Calculated properties

CH3NC(CH3)O* + O* → CH3C(O)NCH2* + OH* on Ru(0001) / RPBE//rev-vdW-DF2 (remark: not checked against measurements) / reaction energy with each species adsorbed separately: 0.48 eV
bare Mo(110) surface, reaction [C4H9S]* + GaCl3 → Cl* + [C4H9S]GaCl2* at a full inhibitor layer of butanethiol (bound by BuSH → C4H9S* + ½ H2; 5.9 per nm²), less one molecule per cell,, simulation cell cross-section 1.54 nm² / rev-vdW-DF2//r2SCAN+rVV10 (remark: not checked against measurements; other bonds change too) / reaction energy to the adsorbed products, relative to the separated reactants: -2.77 eV / ΔE_rxn (separated reactants → separated products): 0.34 eV